First-principles data

We ran r2SCAN+rVV10 on Rb8Ge4Sb4O3S13I4 (space group P1) and found that its net magnetic moment μ is 0.00 μ_B/atom.
We ran Boltzmann equation in r2SCAN on Ru2HfSi (space group Fm-3m) (temperature: 300) and found that its average κ_L at room temperature (BTE, r2SCAN) is 16.18 W/mK, its lowest principal lattice thermal conductivity at room temperature from the phonon Boltzmann equation with r2SCAN force constants is 16.18 W/mK, its highest-to-lowest directional ratio of lattice thermal conductivity κ_l at room temperature obtained by solving the BTE with r2SCAN force constants is 1.00, its ⟨Γ/ω⟩ (phonon BTE, r2SCAN, 300 K) is 0.60 % and its fractional contribution of intermode tunnelling to κ_ph at room temperature from the phonon Boltzmann equation in r2SCAN is 1.00 %.
We ran r2SCAN+D4 on Ga4O3(AsO4)2 (space group P1) and found that its bulk modulus K is 32 GPa.
We ran r2SCAN+U on FeOF (space group Pmn21) and found that its volume is 11.1 Å^3/atom.
When AlSi2S (space group P-3m1) is calculated with r2SCAN+D4, the volume is 21.1 Å^3/atom.
We ran DFT (r2SCAN) on scheelite LiLuF4 and found that its electronic dielectric constant is 2.28, its min ω_opt(Γ) is 129 cm-1 and its highest phonon frequency at Γ with the non-analytical term correction is 585 cm-1.
We ran DFT (r2SCAN) on Ta3C2P(10-17) (space group R3m) and found that its surface energy σ is 1.58 J/m².
We ran r2SCAN+rVV10 on SiTe (space group Cmc2_1) and found that its volume is 28.7 Å^3/atom.
When ScZrRu2 (space group Fm-3m) (spin-orbit: if heavy) is calculated with DFT (r2SCAN), the r2SCAN square-wire resistivity ρ (w = 8 nm, T = 300 K, any SOC correction included) is 17.4 uOhm cm.
When Na2CS3(11-1) (space group C2/c) is calculated with DFT (r2SCAN) (remark: perhaps lowered by a distortion), the surface energy σ is 0.16 J/m².
We ran r2SCAN+rVV10 on NaIn2Se2 (space group R-3m) and found that its volume is 25.0 Å^3/atom.
When ReOsB4 (space group P-6m2) is calculated with DFT (r2SCAN), the E_form is -0.37 eV per atom.
We ran r2SCAN+rVV10 on ordered Mg0.25Cd0.75Te(100) (space group P-43m) and found that its surface energy σ is 0.45 J/m².
When BeMoN2 (space group R3m) is calculated with r2SCAN+rVV10, the net magnetic moment μ is 0.00 μ_B/atom.
We ran DFT (r2SCAN) on Ir2Pt3P10(001) (space group P2_1/c) and found that its surface energy σ is 1.87 J/m².
When Tl4(TeO3)3 (space group R3) is calculated with hybrid DFT (HSE06), the E_form is -0.85 eV per atom.